o-HfO2 (space group Pca2_1), point defect Y_Hf, charge +1, spin 1, about C1 symmetry, nucleus: Y with 7 O at 2.14 to 2.41 Å, part of the defect, 4.63 Å from the atom with the most spin
functional: DFT-HSE06
remark: a lower, rearranged state exists; the defect's images may have set the spin's place; the electron may be partly the host's own
∫(ρ↑ − ρ↓) dV over the atom's Voronoi cell: 0.003 electrons
N_p↑ − N_p↓ in the atom's PAW sphere: 0.007 electrons
f-orbital spin population in the atom's PAW sphere: 0.002 electrons

homogeneous gas-phase protolytic reaction between BCl3 and PH3 producing BCl2PH2 and HCl
functional: CCSD(T)//ωB97X-D3(BJ)
ΔH_r(T = 298 K): 57.2 kJ/mol

the reaction CHNH* → CNH* + H* on Al-terminated NiAl(100)
functional: rev-vdW-DF2
C–H distance in the transition state, breaking bond: 1.83 Å
magnitude of the TS imaginary frequency with the slab atoms held fixed: 764 cm⁻¹
q_Bader(ads) at the TS: -2.54 e
ZPVE correction to the forward barrier height: -0.15 eV

zircon (O4SiZr), F_O–La_Zr pair, ground-state structure at each charge state q
functional: DFT-HSE06
remark: not checked against measurements
formation energy relative to the unstrained crystal at -1.5% hydrostatic volume strain, defect charge 0: 362 meV
formation energy relative to the unstrained crystal at +1.5% hydrostatic volume strain, defect charge 0: -353 meV
formation enthalpy change of the defect in charge state 0 with -2% equibiaxial strain in the (001) plane: 620 meV
formation enthalpy change of the defect in charge state 0 with +2% equibiaxial strain in the (001) plane: -528 meV
E_form(ε = -1%) − E_form(ε = 0), uniaxial σ ∥ [100], q = 0, lowest-energy orientation: 129 meV
E_form(ε = +1%) − E_form(ε = 0), uniaxial σ ∥ [100], q = 0, lowest-energy orientation: -146 meV

surface-bound SiCl2N(CH3)2 on silicon-terminated Mo5Si3(110)
functional: optB88-vdW//rev-vdW-DF2
remark: the same calculation in rev-vdW-DF2 missed its lab check
formation energy w.r.t. CH4(g), NH3(g), SiH4(g), HCl(g) and H2(g): -1.83 eV

amorphous In-Ga-Zn oxide (In:Ga:Zn = 3:2:1), O atom (bonded to 2 In and 1 Ga; to 3 In and 1 Ga without the defect; 2.82 Å from the defect) at interstitial H (charge -1; as a hydroxyl; nearest metals Ga at 2.4 Å, In at 2.5 Å, In at 2.8 Å, In at 3.0 Å and In at 3.6 Å)
functional: DFT-r2SCAN
remark: such values missed their lab check; a learned potential made the glass; it may ionize in a larger cell; metals trap two of the electrons, and in HSE06 such forms are almost never as stable as charge +1; the sign means little, as η is near 1
C_Q (e²qQ/h) of ¹⁷O: 2.90 MHz
asymmetry parameter η of the electric field gradient tensor: 0.97

the aqueous cleavage of the Si-H bond of SiH(CH3)2-H (a cluster model of hydrogen-rich SiC or SiCO) by HF, 3 further explicit waters, etchant at 1 mol/L, direct path with no adduct
functional: ωB97M-V/SMD//B3LYP-D4
remark: this method missed its lab check
Gibbs free energy barrier at 25 °C (largest rise from the reactants or any preceding minimum): 107.1 kJ/mol
log10 of the pseudo-first-order Eyring rate constant per bond in s⁻¹ at 25 °C and 1 mol/L etchant: -6.0
log k_2 (Eyring, per bond, k_2 in M⁻¹ s⁻¹, 25 °C, infinite dilution): -6.0

rock-salt GaN co-doped with 4.17 at.% Be and 4.17 at.% Zr (cation basis), fully relaxed Ga44Be2Zr2N48 supercell, one special quasi-random structure
functional: HSE06 on r2SCAN+rVV10 geometries
remark: this method missed its lab check
calculated bandgap (counting any defect levels): 2.07 eV

the gas-phase protolysis RuF5 + HN(CH3)2 → Ru(N(CH3)2)F4 + HF
functional: ωB97X-D3(BJ)
TS entropy relative to separated reactants at 298 K and 1 bar, quartet path: -172.2 J/(mol K)
ΔZPE‡, quartet, vs. separated reactants: -3.7 kJ/mol

amorphous Al2O3 film on a β-Ga2O3(-201) substrate, Al atom (bonded to 4 O at 1.78 to 1.91 Å and 1 Al at 2.75 Å; 1.8 Å from the defect's centre; 4.0 Å into the amorphous Al2O3 from the interface) at an O vacancy (charge 0; 2.6 Å into the amorphous Al2O3 from the interface) in a stack
functional: DFT-HSE06
remark: one small model of the interface; the glass has partly ordered
Al IAO charge (ground state): 1.09 e

bare rutile TiO2(110), ordered monolayer of the thiol C11H25NS (R-SH → RS* + H*, R = 11-aminoundecyl, H* on a surface anion), surface density 5.23 molecules per nm², 2 in each cell
functional: BEEF-vdW on rev-vdW-DF2 geometries
remark: not checked against measurements; sensitive to the slab's thickness; not every molecule is bonded to the surface; protons moved, so the layer isn't quite the equation's product
per-molecule reaction energy ΔE_r (from the uncoated surface and gaseous reactant, ΔE_r < 0 favorable): -1.07 eV

Sn-substituted Pca2₁ ZrO2, 6.25% of cation sites, (111) film, +2% biaxial strain, Zr30Sn2O64 SQS cell, single domain, axis 1 = long axis, axis 3 ∥ P (fluorite reference)
functional: r2SCAN+rVV10
remark: not checked against measurements
substrate-clamped piezoelectric constant d33,f in the out-of-plane direction: -1.61 pm/V